We ran DFT (PBE) on monoclinic IrAgCu$_{4}$ in Pm, #6 and found that its formation energy per atom is 0.12 eV atom⁻¹.
We ran PET-MAD-S 1.6 (machine-learned potential) on W2Mo2BP in P21 and found that its formation energy per atom is -0.11 eV atom⁻¹.
When BaLaPd4As4 in C2/m is calculated with DFT (PBEsol), the formation energy per atom is -0.86 eV atom⁻¹.
We ran DFT (PBEsol) on orthorhombic PbGa$_{2}$O$_{4}$ in Ama2, #40 and found that its formation energy per atom is -1.73 eV atom⁻¹.
We ran DFT (PBEsol) on rhombohedral Lu$_{2}$PBi in R$\bar{3}$m, #166 and found that its formation energy per atom is -1.14 eV atom⁻¹.
When tetragonal La$_{3}$Zr$_{3}$In$_{2}$C$_{2}$ in P$\bar{4}$m2, #115 is calculated with MACE-MPA-0 (machine-learned potential), the formation energy per atom is -0.32 eV atom⁻¹.
We ran DFT (PBE) on tetragonal SrPbRu$_{2}$O$_{6}$ in I$\bar{4}$2m, #121 (remark: doubtful: it includes the strain energy of another functional's geometry) and found that its formation energy per atom is -1.37 eV atom⁻¹.
When tetragonal Ag$_{2}$NiSn in P4/nmm, #129 is calculated with PET-OMat-S (machine-learned potential), the formation energy per atom is -0.03 eV atom⁻¹.
When orthorhombic PtAgSnSb in Pmn2$_{1}$, #31 is calculated with DFT (r2SCAN) (remark: doubtful: it includes the strain energy of another functional's geometry), the formation energy per atom is -0.12 eV atom⁻¹.
We ran DFT-LDA on monoclinic SnReSe$_{4}$ in P2/m, #10 (remark: doubtful: it includes the strain energy of another functional's geometry) and found that its formation energy per atom is -0.17 eV atom⁻¹.
When hexagonal NiCu in P$\bar{6}$m2, #187 is calculated with PET-OMat-S (machine-learned potential), the formation energy per atom is 0.03 eV atom⁻¹.
We ran PET-OMat-S (machine-learned potential) on Pd2Ge in Pnma and found that its formation energy per atom is -0.52 eV atom⁻¹.
When trigonal TaSi$_{2}$C$_{3}$ in P3m1, #156 is calculated with vdW-DF2 (remark: doubtful: it includes the strain energy of another functional's geometry), the formation energy per atom is 0.50 eV atom⁻¹.
When A15 V3Pt in Pm-3n is calculated with DFT (PBEsol) (remark: doubtful: it includes the strain energy of another functional's geometry), the formation energy per atom is -0.44 eV atom⁻¹.
We ran DFT (r2SCAN) on monoclinic MgZnSe$_{2}$ in Cm, #8 (remark: doubtful: it includes the strain energy of another functional's geometry) and found that its formation energy per atom is -1.14 eV atom⁻¹.
We ran DFT (PBEsol) on tetragonal LaMnPS in P4/nmm, #129 and found that its formation energy per atom is -1.13 eV atom⁻¹.